First-principles data

a-HfO₂ (6.7 OH/nm²), reaction Hf(NMe2)4 → HfC8H24N4(H)* (in which the surface's O-H bond parts, with what it took from the surface in brackets; Hf(NMe2)4 = tetrakis(dimethylamido)hafnium) at a full inhibitor layer of butylphosphonic acid (bound by BuPO3H2 + OH* → PC4H10O3* + H2O; 3.3 per nm²), less one molecule per cell,, 1.19 nm² supercell, gas pressure 10 Pa | transition-state theory on HSE06-D3(BJ)//r2SCAN+rVV10 (remark: not checked against measurements; from a constrained structure, not a true saddle; one patch of a glass that a learned potential made; with estimated vibrations) | log10 of the first-order rate constant for reaction of the adsorbed species, in s⁻¹, at 250 °C: 7.9
adsorbed SiCl₃N(C(CH₃)(NCH₃))(CH₃) on δ-Ni₂Si(100) (Ni termination, lattice parameters b < a < c) | r2SCAN+rVV10//rev-vdW-DF2 (remark: the same calculation in rev-vdW-DF2 missed its lab check on binding energies; a lower, chelated state may have been missed; some starts fell apart, so it may be short-lived) | harmonic Gibbs free energy of adsorption at 10 Pa and 200 °C: -0.19 eV | harmonic Gibbs free energy of adsorption at 10 Pa and 300 °C: 0.12 eV | harmonic Gibbs free energy of adsorption at 10 Pa and 400 °C: 0.43 eV
a shorted capacitor of polar (Pca21) HfO2 (001) between Ru(0001) electrodes, 8 cation planes thick, hcp Ru strained to fit the film, abrupt single-domain model, polarization counted from cubic fluorite | LDA on r2SCAN+rVV10 geometries (remark: not checked against measurements; the electrode is strained by up to 6.4%) | out-of-plane electric field E_film (negative if opposed to the polarization P): 1.0 MV/cm
reaction Mo(N(CH3)2)* + H* → Mo* + HN(CH3)2* on Mo(111) | RPBE//rev-vdW-DF2 (remark: this method puts whole depositions too far uphill) | energy of reaction with all species adsorbed separately: 0.71 eV